compound & space group & system & theory & remark & result \\
\hline
Ta$_4$Rh$_5$ & - & (100)-oriented film, about 8 Å thick ({110} on the underlying cubic axes) & DFT (LDA) & - & calculated band gap 0.00 eV \\
Mg$_2$ZnS$_2$Se & Cmc2$_1$, No. 36 & (110) surface plane, 6.0 Å film & hybrid DFT (HSE06) & - & mean distance to the nearest neighbour 2.340 Å; distance between the film's outermost nuclei 4.452 Å; shortest distance between two atoms 2.256 Å \\
Pt$_2$NiAg & - & (11-20)-oriented film, about 8 Å thick, with Zn for the outermost Ag & hybrid DFT (HSE06) & - & density of states within about 0.2 eV of the Fermi level 0.288 states/eV per atom; spin polarisation near the Fermi level -23.52 %; largest spin moment on one atom 1.398 μB \\
SnGe2Si5 & Amm2 & C substituting for Sn, 1 in 4 & r2SCAN+SOC & doubtful: it includes the strain energy of another functional's geometry & substitution energy 0.84 eV \\